First-principles data

Crystal & Symmetry & Theory & Remark & Result \\
\hline
GaTaO4 & C2/m & r2SCAN meta-GGA & - & E_form -2.70 eV/atom \\
monoclinic LiSeAsTe & Cm & DFT (PBEsol) & without LO-TO splitting & ω_max(Γ) 334 cm⁻¹ \\